Simulation summary

film of Ir (111) on wurtzite-structured ZnO (10−10) / r²SCAN+rVV10 with HSE06 band edges / electron Schottky barrier: 0.56 eV [experimental value: Ir on ZnO: Schottky barrier for electrons = 0.69 eV ((0001) face, Zn-terminated, n-type)]
WRh3 on 6H-SiC(000-1) / r²SCAN with HSE06 band edges (remark: this method failed its lab check) / electron Schottky barrier: 2.03 eV / hole Schottky barrier: 0.88 eV
CaMg2/ZnO (0001) stack / r²SCAN with HSE06 band edges (remark: this method failed its lab check) / electron Schottky barrier: -0.09 eV / hole Schottky barrier: 2.59 eV
Mo3Si/Si (110) stack, with interfacial Sb / r²SCAN with HSE06 band edges (remark: this method failed its lab check) / electron Schottky barrier: 0.39 eV / hole Schottky barrier: 0.73 eV